Relaxed structures from a DFT study of Zr at the coincidence interface of Ir(111) with Ta-terminated WC-type TaN(0001)

They can include metastable forms and reference structures, such as a clean host or a free molecule. Learned potentials proposed many of the starting structures, and made any amorphous part.

A periodic cell (Ir95N39Ta52Zr), relaxed in r2SCAN with the first 42 atoms held:
187
Lattice="10.8748 0 0 -5.4374 9.4178 0 -5.4374 3.1393 24.319" pbc="T T T"
N 0.795 2.905 20.418
N 3.692 3.577 20.423
N -1.303 5.081 20.423
N 1.629 5.771 20.401
N -6.347 6.482 20.418
N -0.437 7.926 20.418
N 2.497 8.655 20.423
N -4.267 4.31 20.462
N -3.405 7.219 20.454
N -5.475 9.406 20.454
N -2.546 10.105 20.454
N 0.405 10.814 20.462
N -7.564 11.607 20.462
Ta 5.283 3.018 21.908
Ta -2.583 3.983 21.908
Ta 0.355 4.648 21.879
Ta 3.238 5.229 21.879
Ta -4.751 5.972 21.906
Ta -1.693 6.804 21.905
Ta 1.294 7.435 21.879
Ta -6.691 8.131 21.905
Ta -3.809 8.91 21.89
Ta -0.793 9.563 21.906
Ta -8.689 10.312 21.908
Ta -5.882 11.196 21.906
Ta -3.043 11.796 21.905
Ir 1.629 5.771 24.042
Ir 0.355 3.316 24.122
Ir 3.125 3.526 24.098
Ir -1.063 5.597 24.098
Ir -6.483 5.896 24.122
Ir -5.123 8.137 24.125
Ir 0.139 8.101 24.122
Ir -8.05 8.189 24.098
Ir -2.482 8.158 24.125
Ir -3.821 10.435 24.125
Ir -3.694 5.772 24.177
Ir -6.584 10.38 24.177
Ir -1.148 10.579 24.177
Ir -2.432 3.304 24.312
Ir -5.079 3.487 24.312
Ir -9.352 10.521 24.312
Ir 3.028 1.806 2.125
Ir 5.731 1.824 2.093
Ir 0.283 1.904 2.128
Ir 8.426 1.88 2.091
Ir -1.121 4.216 2.095
Ir 1.652 4.199 2.081
Ir 4.347 4.165 2.097
Ir 7.035 4.188 2.093
Ir -2.505 6.538 2.125
Ir 0.255 6.536 2.091
Ir 5.652 6.54 2.132
Ir 2.977 6.574 2.083
Ir -1.052 8.869 2.13
Ir 1.656 8.928 2.092
Ir 4.359 8.962 2.125
Ir -3.805 8.905 2.194
Ir 4.361 1.043 4.326
Ir -1.085 1.081 4.324
Ir 1.627 1.071 4.348
Ir 7.077 1.053 4.309
Ir -2.451 3.43 4.311
Ir 0.273 3.425 4.291
Ir 2.98 3.416 4.322
Ir 5.694 3.406 4.31
Ir -3.829 5.763 4.328
Ir -1.087 5.775 4.323
Ir 1.626 5.769 4.305
Ir 4.321 5.76 4.318
Ir -5.181 8.118 4.35
Ir -2.458 8.123 4.323
Ir 0.287 8.106 4.318
Ir 3.003 8.13 4.291
Ir -1.089 2.625 6.521
Ir 1.608 2.644 6.541
Ir 4.323 2.645 6.523
Ir 7.068 2.628 6.504
Ir -2.418 4.994 6.531
Ir 5.708 4.986 6.528
Ir -3.799 7.338 6.536
Ir -1.077 7.345 6.543
Ir 1.626 7.333 6.547
Ir 4.334 7.322 6.54
Ir -5.178 9.686 6.548
Ir -2.458 9.697 6.536
Ir 0.263 9.686 6.527
Ir 2.982 9.663 6.514
Ir 0.273 4.984 6.553
Ir 2.968 4.993 6.564
Ir 8.415 1.798 8.7
Ir 2.959 1.851 8.745
Ir 5.669 1.873 8.69
Ir 4.355 4.235 8.745
Ir 7.111 4.21 8.696
Ir -2.465 6.567 8.729
Ir -3.81 8.901 8.746
Ir 1.597 8.934 8.731
Ir 4.343 8.87 8.742
Ir 0.25 1.812 8.765
Ir -1.085 4.146 8.756
Ir 1.656 4.165 8.791
Ir 3.012 6.552 8.787
Ir 5.739 6.551 8.768
Ir -1.127 8.971 8.759
Zr 0.258 6.547 8.882
Ir -2.432 3.302 10.887
Ir 5.762 3.476 10.863
Ir 1.524 10.496 10.877
Ir -3.701 5.724 11.015
Ir -5.134 8.092 11.049
Ir -2.448 8.147 11.049
Ir -6.614 10.381 11.003
Ir -1.127 10.584 11.008
Ir 0.342 3.345 11.071
Ir 3.085 3.522 11.094
Ir 4.364 5.855 11.076
Ir 2.831 8.14 11.076
Ir 0.168 8.159 11.132
Ir -3.846 10.449 11.053
Ir -1.085 5.565 11.177
Ir 1.656 5.739 11.215
Ta -0.451 1.771 13.288
Ta 2.4 2.369 13.297
Ta 5.296 3.026 13.288
Ta -2.579 3.983 13.296
Ta 0.348 4.646 13.345
Ta 3.254 5.216 13.341
Ta -4.738 5.981 13.295
Ta -1.695 6.839 13.313
Ta 1.302 7.432 13.344
Ta 4.186 8.139 13.288
Ta -3.809 8.912 13.285
Ta -0.811 9.591 13.313
Ta 2.183 10.319 13.287
N -2.12 2.188 14.741
N -4.262 4.321 14.743
N -3.407 7.224 14.744
N -5.474 9.407 14.736
N -2.546 10.106 14.745
N 0.399 10.819 14.747
N 0.796 2.899 14.784
N 3.698 3.574 14.783
N -1.303 5.084 14.785
N 1.63 5.769 14.812
N 4.531 6.484 14.784
N -0.434 7.931 14.794
N 2.497 8.659 14.779
Ta 2.468 2.383 16.171
Ta 5.394 3.105 16.165
Ta -2.562 3.848 16.165
Ta 0.37 4.569 16.186
Ta 3.3 5.282 16.186
Ta -4.657 6.01 16.168
Ta -1.724 6.742 16.175
Ta 1.219 7.463 16.187
Ta -6.731 8.193 16.167
Ta -3.81 8.912 16.159
Ta -0.869 9.629 16.173
Ta 2.059 10.366 16.163
Ta -5.897 11.097 16.165
N 0.793 2.871 17.602
N 3.725 3.583 17.603
N -4.235 4.318 17.602
N -1.314 5.051 17.604
N 1.63 5.771 17.606
N -6.317 6.498 17.602
N -3.399 7.221 17.601
N -0.462 7.945 17.605
N 2.478 8.681 17.602
N -5.478 9.401 17.598
N -2.549 10.111 17.601
N 0.384 10.839 17.603
N -7.572 11.577 17.601
Ta 5.392 3.103 19.04
Ta -2.564 3.847 19.039
Ta 0.369 4.57 19.025
Ta 3.299 5.281 19.025
Ta -4.657 6.009 19.035
Ta -1.726 6.74 19.034
Ta 1.219 7.463 19.025
Ta -6.73 8.192 19.032
Ta -3.809 8.911 19.035
Ta -0.871 9.627 19.037
Ta -8.816 10.365 19.039
Ta -5.898 11.097 19.034
Ta -2.97 11.8 19.033

A periodic cell (Ir95N39Ta52Zr), relaxed in r2SCAN with the first 42 atoms held:
187
Lattice="10.8748 0 0 -5.4374 9.4178 0 -5.4374 3.1393 24.319" pbc="T T T"
N 0.795 2.905 20.418
N 3.692 3.577 20.423
N -1.303 5.081 20.423
N 1.629 5.771 20.401
N -6.347 6.482 20.418
N -0.437 7.926 20.418
N 2.497 8.655 20.423
N -4.267 4.31 20.462
N -3.405 7.219 20.454
N -5.475 9.406 20.454
N -2.546 10.105 20.454
N 0.405 10.814 20.462
N -7.564 11.607 20.462
Ta 5.283 3.018 21.908
Ta -2.583 3.983 21.908
Ta 0.355 4.648 21.879
Ta 3.238 5.229 21.879
Ta -4.751 5.972 21.906
Ta -1.693 6.804 21.905
Ta 1.294 7.435 21.879
Ta -6.691 8.131 21.905
Ta -3.809 8.91 21.89
Ta -0.793 9.563 21.906
Ta -8.689 10.312 21.908
Ta -5.882 11.196 21.906
Ta -3.043 11.796 21.905
Ir 1.629 5.771 24.042
Ir 0.355 3.316 24.122
Ir 3.125 3.526 24.098
Ir -1.063 5.597 24.098
Ir -6.483 5.896 24.122
Ir -5.123 8.137 24.125
Ir 0.139 8.101 24.122
Ir -8.05 8.189 24.098
Ir -2.482 8.158 24.125
Ir -3.821 10.435 24.125
Ir -3.694 5.772 24.177
Ir -6.584 10.38 24.177
Ir -1.148 10.579 24.177
Ir -2.432 3.304 24.312
Ir -5.079 3.487 24.312
Ir -9.352 10.521 24.312
Ir 3.025 1.807 2.133
Ir 5.731 1.826 2.089
Ir 0.283 1.901 2.129
Ir 8.43 1.878 2.093
Ir -1.12 4.218 2.096
Ir 1.65 4.203 2.083
Ir 4.343 4.17 2.093
Ir 7.034 4.189 2.089
Ir -2.505 6.548 2.127
Ir 0.257 6.541 2.087
Ir 5.649 6.546 2.133
Ir 2.977 6.578 2.087
Ir -1.052 8.873 2.13
Ir 1.656 8.929 2.099
Ir 4.361 8.965 2.129
Ir -3.813 8.913 2.195
Ir -1.086 1.085 4.327
Ir 4.356 1.05 4.327
Ir 7.074 1.059 4.312
Ir -2.454 3.432 4.312
Ir 2.979 3.417 4.321
Ir 5.709 3.419 4.279
Ir 0.255 3.453 4.287
Ir -3.833 5.766 4.322
Ir -1.089 5.778 4.322
Ir 1.626 5.773 4.306
Ir 4.322 5.763 4.318
Ir -2.443 8.097 4.32
Ir 0.283 8.114 4.319
Ir 2.987 8.123 4.321
Ir 1.628 1.076 4.353
Ir -5.181 8.124 4.355
Ir -1.091 2.634 6.519
Ir 7.057 2.638 6.498
Ir 1.613 2.651 6.55
Ir 4.331 2.653 6.511
Ir -2.429 4.999 6.527
Ir 5.708 4.987 6.519
Ir -3.798 7.345 6.54
Ir -1.082 7.355 6.548
Ir -5.171 9.694 6.549
Ir -2.453 9.705 6.537
Ir 0.255 9.707 6.53
Ir 2.979 9.676 6.525
Ir 0.272 4.99 6.551
Ir 2.976 4.991 6.562
Ir 1.618 7.335 6.564
Ir 4.339 7.322 6.553
Ir 0.201 1.805 8.749
Ir 8.403 1.801 8.699
Ir 5.699 1.892 8.687
Ir -1.062 4.173 8.746
Ir 7.105 4.218 8.694
Ir 4.371 4.273 8.748
Ir -2.43 6.583 8.743
Ir 4.345 8.883 8.745
Zr 2.946 1.882 8.839
Ir 1.623 4.245 8.782
Ir 0.25 6.563 8.8
Ir 2.98 6.573 8.791
Ir 5.745 6.564 8.775
Ir -3.832 8.893 8.752
Ir -1.105 8.932 8.762
Ir 1.577 8.912 8.752
Ir -2.424 3.325 10.869
Ir 5.762 3.493 10.874
Ir 1.525 10.501 10.882
Ir 0.339 3.352 11.046
Ir -3.698 5.744 11.003
Ir -6.624 10.396 11.013
Ir 3.094 3.576 11.141
Ir -1.044 5.632 11.082
Ir 4.361 5.877 11.069
Ir -5.136 8.099 11.074
Ir 0.169 8.104 11.081
Ir -2.456 8.185 11.055
Ir 2.836 8.156 11.086
Ir -3.899 10.431 11.118
Ir -1.128 10.605 11.091
Ir 1.623 5.78 11.191
Ta -0.449 1.773 13.291
Ta 2.411 2.36 13.306
Ta 5.291 3.03 13.297
Ta -2.586 3.973 13.284
Ta 0.348 4.644 13.323
Ta 3.246 5.236 13.342
Ta -4.739 5.969 13.292
Ta -1.698 6.792 13.292
Ta 1.305 7.441 13.335
Ta 4.187 8.136 13.297
Ta -3.805 8.884 13.303
Ta -0.782 9.547 13.316
Ta 2.17 10.313 13.29
N -2.121 2.182 14.739
N -4.263 4.314 14.745
N -3.403 7.215 14.746
N -5.472 9.401 14.741
N -2.54 10.096 14.746
N 0.401 10.809 14.747
N 0.798 2.898 14.78
N 3.7 3.575 14.784
N -1.302 5.076 14.776
N 1.63 5.769 14.803
N 4.532 6.482 14.786
N -0.438 7.922 14.788
N 2.499 8.655 14.783
Ta 2.469 2.38 16.171
Ta 5.394 3.1 16.167
Ta -2.562 3.843 16.161
Ta 0.371 4.566 16.179
Ta 3.3 5.279 16.185
Ta -4.656 6.005 16.168
Ta -1.724 6.734 16.169
Ta 1.219 7.46 16.184
Ta -6.73 8.19 16.17
Ta -3.807 8.907 16.163
Ta -0.87 9.623 16.174
Ta 2.06 10.362 16.165
Ta -5.896 11.093 16.165
N 0.794 2.87 17.6
N 3.725 3.581 17.603
N -4.234 4.315 17.602
N -1.313 5.048 17.6
N 1.629 5.769 17.603
N -6.317 6.495 17.602
N -3.398 7.216 17.6
N -0.463 7.941 17.603
N 2.478 8.678 17.602
N -5.477 9.399 17.6
N -2.549 10.109 17.602
N 0.384 10.835 17.604
N -7.572 11.575 17.6
Ta 5.392 3.101 19.04
Ta -2.563 3.846 19.038
Ta 0.37 4.569 19.023
Ta 3.299 5.28 19.024
Ta -4.657 6.007 19.035
Ta -1.725 6.738 19.032
Ta 1.219 7.461 19.024
Ta -6.73 8.191 19.033
Ta -3.809 8.909 19.036
Ta -0.87 9.625 19.036
Ta -8.816 10.363 19.039
Ta -5.897 11.096 19.034
Ta -2.97 11.799 19.033

A periodic cell (Ir95N39Ta52Zr), relaxed in r2SCAN with the first 42 atoms held:
187
Lattice="10.8748 0 0 -5.4374 9.4178 0 -5.4374 3.1393 24.319" pbc="T T T"
N 0.795 2.905 20.418
N 3.692 3.577 20.423
N -1.303 5.081 20.423
N 1.629 5.771 20.401
N -6.347 6.482 20.418
N -0.437 7.926 20.418
N 2.497 8.655 20.423
N -4.267 4.31 20.462
N -3.405 7.219 20.454
N -5.475 9.406 20.454
N -2.546 10.105 20.454
N 0.405 10.814 20.462
N -7.564 11.607 20.462
Ta 5.283 3.018 21.908
Ta -2.583 3.983 21.908
Ta 0.355 4.648 21.879
Ta 3.238 5.229 21.879
Ta -4.751 5.972 21.906
Ta -1.693 6.804 21.905
Ta 1.294 7.435 21.879
Ta -6.691 8.131 21.905
Ta -3.809 8.91 21.89
Ta -0.793 9.563 21.906
Ta -8.689 10.312 21.908
Ta -5.882 11.196 21.906
Ta -3.043 11.796 21.905
Ir 1.629 5.771 24.042
Ir 0.355 3.316 24.122
Ir 3.125 3.526 24.098
Ir -1.063 5.597 24.098
Ir -6.483 5.896 24.122
Ir -5.123 8.137 24.125
Ir 0.139 8.101 24.122
Ir -8.05 8.189 24.098
Ir -2.482 8.158 24.125
Ir -3.821 10.435 24.125
Ir -3.694 5.772 24.177
Ir -6.584 10.38 24.177
Ir -1.148 10.579 24.177
Ir -2.432 3.304 24.312
Ir -5.079 3.487 24.312
Ir -9.352 10.521 24.312
Ir 3.025 1.806 2.123
Ir 5.732 1.824 2.09
Ir 0.287 1.902 2.129
Ir 8.432 1.878 2.091
Ir -1.116 4.22 2.098
Ir 1.651 4.201 2.086
Ir 4.344 4.168 2.097
Ir 7.036 4.19 2.091
Ir -2.503 6.543 2.124
Ir 0.258 6.537 2.087
Ir 5.65 6.542 2.129
Ir 2.978 6.574 2.085
Ir -1.051 8.867 2.129
Ir 1.658 8.923 2.097
Ir 4.364 8.962 2.124
Ir -3.809 8.909 2.2
Ir -1.1 1.095 4.295
Ir 1.63 1.072 4.349
Ir 4.382 1.054 4.295
Ir 7.08 1.056 4.309
Ir -2.452 3.43 4.309
Ir 0.273 3.439 4.318
Ir 2.983 3.414 4.321
Ir 5.695 3.406 4.308
Ir -3.832 5.744 4.294
Ir -1.089 5.776 4.32
Ir 1.629 5.77 4.305
Ir 4.325 5.762 4.317
Ir -5.178 8.12 4.35
Ir -2.441 8.118 4.349
Ir 0.287 8.11 4.318
Ir 2.992 8.121 4.321
Ir -1.093 2.622 6.522
Ir 4.328 2.64 6.516
Ir 7.066 2.63 6.507
Ir -2.432 4.997 6.517
Ir 5.716 4.988 6.521
Ir -3.799 7.335 6.534
Ir -5.178 9.688 6.534
Ir -2.451 9.706 6.534
Ir 0.261 9.701 6.521
Ir 2.989 9.673 6.516
Ir 1.612 2.639 6.551
Ir 0.274 4.989 6.56
Ir 2.981 4.989 6.559
Ir 1.628 7.333 6.56
Ir 4.35 7.323 6.55
Ir -1.077 7.35 6.551
Ir 8.416 1.795 8.694
Ir 2.97 1.885 8.74
Ir 5.668 1.879 8.693
Ir 7.113 4.218 8.693
Ir -2.408 6.55 8.741
Ir 4.32 8.875 8.74
Ir 0.237 1.839 8.751
Ir -1.066 4.179 8.751
Ir 1.633 4.194 8.789
Ir 4.353 4.232 8.75
Ir 5.729 6.53 8.752
Ir 0.262 6.554 8.79
Ir 2.991 6.561 8.79
Ir -1.08 8.941 8.752
Ir 1.596 8.898 8.751
Zr -3.81 8.909 8.853
Ir -2.423 3.327 10.871
Ir 5.767 3.483 10.87
Ir 1.538 10.497 10.87
Ir 0.317 3.371 11.046
Ir -3.707 5.746 10.997
Ir 4.363 5.834 11.046
Ir 0.204 8.105 11.048
Ir -6.598 10.401 10.994
Ir -1.124 10.578 10.994
Ir 3.069 3.508 11.094
Ir -1.054 5.653 11.094
Ir -5.175 8.091 11.137
Ir -2.418 8.135 11.136
Ir 2.867 8.15 11.094
Ir -3.836 10.502 11.137
Ir 1.629 5.77 11.186
Ta -0.462 1.776 13.29
Ta 2.416 2.392 13.32
Ta 5.302 3.021 13.289
Ta -2.59 3.968 13.288
Ta 0.353 4.643 13.33
Ta 3.243 5.231 13.331
Ta -4.741 5.961 13.291
Ta -1.69 6.78 13.32
Ta 1.289 7.44 13.331
Ta 4.161 8.143 13.32
Ta -3.808 8.911 13.3
Ta -0.785 9.58 13.29
Ta 2.175 10.328 13.289
N -2.123 2.186 14.748
N -4.265 4.315 14.747
N -3.408 7.218 14.743
N -5.475 9.409 14.744
N -2.543 10.104 14.743
N 0.399 10.814 14.748
N 0.797 2.904 14.783
N 3.695 3.577 14.783
N -1.305 5.079 14.783
N 1.628 5.771 14.803
N 4.526 6.484 14.783
N -0.438 7.925 14.783
N 2.495 8.659 14.783
Ta 2.468 2.382 16.175
Ta 5.392 3.103 16.166
Ta -2.564 3.846 16.165
Ta 0.369 4.57 16.182
Ta 3.298 5.281 16.182
Ta -4.659 6.008 16.167
Ta -1.726 6.739 16.175
Ta 1.218 7.462 16.183
Ta -6.731 8.193 16.175
Ta -3.809 8.91 16.163
Ta -0.871 9.626 16.167
Ta 2.057 10.364 16.166
Ta -5.897 11.097 16.167
N 0.792 2.872 17.602
N 3.725 3.583 17.603
N -4.236 4.317 17.602
N -1.314 5.05 17.603
N 1.629 5.771 17.602
N -6.318 6.496 17.602
N -3.4 7.218 17.601
N -0.464 7.945 17.602
N 2.475 8.68 17.603
N -5.478 9.402 17.601
N -2.548 10.11 17.601
N 0.382 10.837 17.602
N -7.573 11.576 17.602
Ta 5.391 3.102 19.04
Ta -2.564 3.847 19.04
Ta 0.369 4.57 19.024
Ta 3.298 5.281 19.024
Ta -4.658 6.008 19.036
Ta -1.726 6.739 19.033
Ta 1.218 7.462 19.024
Ta -6.731 8.192 19.034
Ta -3.809 8.91 19.036
Ta -0.871 9.626 19.035
Ta -8.816 10.364 19.04
Ta -5.898 11.097 19.036
Ta -2.97 11.8 19.033

A periodic cell (Ir95N39Ta52Zr), relaxed in r2SCAN with the first 42 atoms held:
187
Lattice="10.8748 0 0 -5.4374 9.4178 0 -5.4374 3.1393 24.319" pbc="T T T"
N 0.795 2.905 20.418
N 3.692 3.577 20.423
N -1.303 5.081 20.423
N 1.629 5.771 20.401
N -6.347 6.482 20.418
N -0.437 7.926 20.418
N 2.497 8.655 20.423
N -4.267 4.31 20.462
N -3.405 7.219 20.454
N -5.475 9.406 20.454
N -2.546 10.105 20.454
N 0.405 10.814 20.462
N -7.564 11.607 20.462
Ta 5.283 3.018 21.908
Ta -2.583 3.983 21.908
Ta 0.355 4.648 21.879
Ta 3.238 5.229 21.879
Ta -4.751 5.972 21.906
Ta -1.693 6.804 21.905
Ta 1.294 7.435 21.879
Ta -6.691 8.131 21.905
Ta -3.809 8.91 21.89
Ta -0.793 9.563 21.906
Ta -8.689 10.312 21.908
Ta -5.882 11.196 21.906
Ta -3.043 11.796 21.905
Ir 1.629 5.771 24.042
Ir 0.355 3.316 24.122
Ir 3.125 3.526 24.098
Ir -1.063 5.597 24.098
Ir -6.483 5.896 24.122
Ir -5.123 8.137 24.125
Ir 0.139 8.101 24.122
Ir -8.05 8.189 24.098
Ir -2.482 8.158 24.125
Ir -3.821 10.435 24.125
Ir -3.694 5.772 24.177
Ir -6.584 10.38 24.177
Ir -1.148 10.579 24.177
Ir -2.432 3.304 24.312
Ir -5.079 3.487 24.312
Ir -9.352 10.521 24.312
Ir 3.028 1.811 2.124
Ir 5.73 1.832 2.089
Ir 0.286 1.903 2.132
Ir 8.431 1.884 2.09
Ir -1.122 4.225 2.093
Ir 1.652 4.206 2.085
Ir 4.346 4.173 2.1
Ir 7.031 4.196 2.094
Ir -2.506 6.547 2.125
Ir 0.257 6.544 2.083
Ir 5.652 6.548 2.135
Ir 2.978 6.58 2.087
Ir -1.053 8.875 2.139
Ir 1.658 8.931 2.093
Ir 4.363 8.967 2.128
Ir -3.809 8.912 2.196
Ir -1.087 1.089 4.327
Ir 1.614 1.096 4.323
Ir 4.36 1.054 4.326
Ir 7.093 1.074 4.279
Ir -2.452 3.436 4.309
Ir 0.272 3.449 4.319
Ir 2.982 3.424 4.324
Ir 5.694 3.414 4.312
Ir -3.83 5.773 4.328
Ir -1.089 5.766 4.29
Ir 1.626 5.779 4.306
Ir 4.324 5.771 4.318
Ir 0.286 8.119 4.318
Ir 2.988 8.129 4.321
Ir -5.177 8.129 4.355
Ir -2.44 8.125 4.352
Ir -1.092 2.636 6.53
Ir 7.064 2.635 6.498
Ir 1.613 2.65 6.545
Ir 4.325 2.653 6.528
Ir -2.422 5.004 6.515
Ir 0.273 4.998 6.55
Ir 5.711 4.997 6.53
Ir -1.07 7.35 6.539
Ir -5.171 9.701 6.54
Ir -2.452 9.715 6.543
Ir 0.268 9.711 6.519
Ir 2.978 9.684 6.517
Ir 2.976 5.005 6.563
Ir 1.619 7.346 6.563
Ir 4.341 7.335 6.554
Ir -3.79 7.351 6.552
Ir 8.409 1.811 8.694
Ir 2.949 1.904 8.741
Ir 5.676 1.931 8.692
Ir -1.062 4.188 8.746
Ir 7.111 4.226 8.702
Ir 4.355 4.252 8.749
Ir -2.435 6.555 8.731
Ir -3.83 8.916 8.746
Ir 1.63 8.908 8.741
Ir 4.353 8.89 8.748
Ir 0.254 1.815 8.767
Ir 1.638 4.214 8.8
Ir 0.281 6.533 8.791
Ir 2.983 6.58 8.795
Ir 5.754 6.569 8.773
Zr -1.097 8.956 8.849
Ir -2.43 3.341 10.867
Ir 5.766 3.523 10.891
Ir 1.515 10.513 10.867
Ir -3.699 5.761 11.014
Ir -6.621 10.412 11
Ir 0.322 3.375 11.051
Ir 3.061 3.555 11.079
Ir -1.048 5.668 11.075
Ir 4.354 5.886 11.07
Ir -5.145 8.12 11.066
Ir 0.185 8.102 11.134
Ir -2.482 8.175 11.122
Ir 2.836 8.168 11.104
Ir -3.849 10.476 11.061
Ir -1.132 10.683 11.095
Ir 1.62 5.795 11.199
Ta -0.451 1.766 13.288
Ta 2.395 2.373 13.296
Ta 5.299 3.017 13.3
Ta -2.584 3.963 13.288
Ta 0.348 4.64 13.331
Ta 3.247 5.218 13.335
Ta -4.738 5.97 13.296
Ta -1.688 6.784 13.312
Ta 4.184 8.127 13.303
Ta -3.829 8.909 13.301
Ta -0.809 9.55 13.31
Ta 2.179 10.306 13.28
Ta 1.308 7.425 13.351
N -2.124 2.176 14.739
N -4.264 4.31 14.743
N -3.409 7.214 14.746
N -5.477 9.401 14.746
N -2.548 10.098 14.74
N 0.397 10.802 14.742
N 0.793 2.897 14.783
N 3.698 3.571 14.781
N -1.305 5.071 14.784
N 1.631 5.763 14.808
N 4.53 6.478 14.788
N -0.442 7.915 14.799
N 2.496 8.65 14.785
Ta 2.467 2.378 16.169
Ta 5.392 3.097 16.166
Ta -2.564 3.84 16.164
Ta 0.37 4.563 16.183
Ta 3.3 5.275 16.185
Ta -4.658 6.003 16.169
Ta -1.727 6.732 16.175
Ta 1.217 7.456 16.189
Ta -6.731 8.186 16.173
Ta -3.81 8.906 16.164
Ta -0.872 9.62 16.172
Ta 2.057 10.358 16.162
Ta -5.899 11.092 16.166
N 0.793 2.868 17.601
N 3.724 3.578 17.603
N -4.235 4.313 17.602
N -1.314 5.046 17.603
N 1.629 5.766 17.605
N -6.318 6.493 17.603
N -3.4 7.215 17.602
N -0.464 7.94 17.605
N 2.477 8.677 17.604
N -5.479 9.398 17.601
N -2.55 10.108 17.6
N 0.383 10.833 17.602
N -7.574 11.573 17.6
Ta 5.392 3.1 19.04
Ta -2.564 3.845 19.039
Ta 0.369 4.568 19.024
Ta 3.299 5.279 19.025
Ta -4.658 6.006 19.036
Ta -1.726 6.737 19.034
Ta 1.219 7.46 19.026
Ta -6.731 8.19 19.034
Ta -3.809 8.909 19.036
Ta -0.871 9.625 19.036
Ta -8.816 10.362 19.039
Ta -5.898 11.095 19.035
Ta -2.97 11.798 19.033
